Computed values

SiSeBr [P2/m]
functional: r2SCAN+rVV10
mean electron effective mass: 0.43 electron masses

HfFr₂Te₃O₁₂ [R3̄m]
functional: r2SCAN
mean electron effective mass: 0.41 electron masses

Y₂CeCs₃Se₆ [C2/m]
functional: r2SCAN+rVV10
mean electron effective mass: 0.60 electron masses

Ca2FeMoO6 [C2/m]
functional: r2SCAN+U
mean electron effective mass: 1.70 electron masses